Calculated properties

crystal & space group & case & functional & remark & result & experimental value \\
\hline
CaSiF6 & Pn-3, cubic & - & r2SCAN+U, scaled to measurement & - & Mn²⁺ emission energy (r2SCAN+U) 2.43 eV & - \\
CaUHf22O24N16 & P1 & - & r2SCANh & - & calculated density 8.87 g cm⁻³ & - \\
Al13O20 (aluminum oxide) & C2/m, monoclinic & - & DFT (r2SCAN) & the magnetic order is undecided & magnetic moment per atom 0.03 Bohr magnetons per atom & - \\
CsLuAu2Sb2 (cesium lutetium gold antimonide) & P6_3/mmc, hexagonal & - & DFT (r2SCAN) & - & calculated density 8.71 g cm⁻³; energy relative to competing phases -29 meV atom⁻¹; E_coh 3.57 eV per atom; DOS(EF) 0.21 per eV per atom & - \\
Sr2Al2S5 & P41212 & Fe on Al's site & r2SCAN, against HSE06's band edges & - & donor depth below Ec 3.87 eV; depth of the defect's deepest level from the nearer band edge 2.00 eV; defect acceptor level above the valence band edge 2.40 eV & - \\
Rb3BiS3 (rubidium bismuth sulfide) & P2_13, cubic & - & the study of doping limits (r2SCAN, against HSE06's band edges) & - & n-type doping limit (E_CBM − EF) 0.47 eV & - \\
Na2ZnF4 (sodium zinc fluoride) & Fd-3m, cubic & - & DFT (r2SCAN) & - & rigidity modulus 19 GPa; Young's modulus E 52 GPa & - \\
Ti2MnRu3Si2 (titanium manganese ruthenium silicide) & P-4m2, tetragonal & - & DFT (r2SCAN) & - & calculated density 8.18 g cm⁻³; energy relative to competing phases 60 meV atom⁻¹; E_coh 5.89 eV per atom; DOS(EF) 0.40 per eV per atom & - \\
Ca2As (calcium arsenide) & I4/mmm, tetragonal & (001) slab & DFT (r2SCAN) & - & IP 2.06 eV & - \\
ordered Rb0.5K0.5Se & P-62m, hexagonal & - & hybrid DFT (HSE06) & - & calculated Eg (direct) 2.19 eV; calculated band gap including spin-orbit coupling 1.72 eV & - \\
Zr3Sn & Cmcm & (010) surface & DFT (r2SCAN) & - & surface formation energy 1.28 J m-2 & - \\
BiInS3 (bismuth indium sulfide) & Pnma, orthorhombic & - & r2SCAN+rVV10 & - & formation enthalpy -0.59 eV per atom & - \\
LaSr6Ba2AsS8 & P4_2/mnm, tetragonal & neutral sulfur vacancy defect, S-rich regime & r2SCAN+rVV10 & - & energy of formation 5.17 eV & - \\
CaZn2WN4 (calcium zinc tungsten nitride) & Pbca, orthorhombic & - & hybrid DFT (HSE06) & - & calculated electronic band gap 3.60 eV & - \\
Cu2NiIn & Cmcm & - & DFT (r2SCAN) & - & formation enthalpy -0.04 eV per atom & - \\
FeSi-type OsSi & P213 & - & hybrid DFT (HSE06) & - & calculated electronic band gap 1.14 eV & band gap = 0.34 eV (cubic) \\